RPBE//rev-vdW-DF2 predicts that the reaction Ni(tmeda)Cl2* → NiCl2* + tmeda* on Al/Ni-terminated NiAl(110) precovered with 3.0 CH3CH(CH2)CH3 per nm² (1.64 nm² cell, tmeda: tetramethylethylenediamine) (remark: the path may rise further; any barrier to entering the layer is left out; only an estimate, as no saddle converged; may be bound too weakly, as this method favours another spin) has an energy of the activated complex relative to the reactant in the gas phase of 2.07 eV.
r2SCAN+rVV10//rev-vdW-DF2 predicts that (CH3)2NNH2(a) → CH3N(CH2)NH2(a) + H(a) on Ru(0001) precovered with 1.3 2,4-dimethylpentadienyl/nm² (1.59 nm² cell, dmpd: 2,4-dimethylpentadienyl) (remark: the same calculation in rev-vdW-DF2 missed its lab check on clean surfaces' barriers; any barrier to entering the layer is left out) has an energy of the activated complex relative to the reactant in the gas phase of -1.07 eV.
optB88-vdW//rev-vdW-DF2 gives the elementary step MoO<sub>2</sub>Cl<sub>2</sub>* → MoOCl<sub>2</sub>* + O* on CO-covered Mo(110) with 7.1 preadsorbed CO per nm² (supercell area of 1.12 nm²) (remark: the same calculation in rev-vdW-DF2 missed its lab check on clean surfaces' barriers) an energy of the activated complex relative to the reactant in the gas phase of -3.53 eV and a TS energy shift, covered minus clean surface, gas-referenced of 1.18 eV.
rev-vdW-DF2 predicts that the reaction Co(tmeda)Cl2* → Co(CH3N(CH3)CH2CHN(CH3)CH3)Cl2* + H* on Si-terminated CoSi2(111) precovered with 8.1 Cl per nm² (1.49 nm² cell, tmeda: tetramethylethylenediamine) (remark: this method missed its lab check on clean surfaces' barriers; the barrier may be far too high, as the path may not begin at the reactant's lowest pose; the surface itself rearranges) has an energy of the activated complex relative to the reactant in the gas phase of 1.38 eV.